Calculated properties

With HSE06, we obtain for F at the Se position in zinc(II) selenide (defect charge +1, F relaxes away from the ideal site) an on-site force constant of F along the softest direction of 1.4 eV/Å², a F self-force constant in the principal direction of intermediate stiffness of 3.1 eV/Å² and a F self-force constant along the stiffest principal axis of 7.5 eV/Å².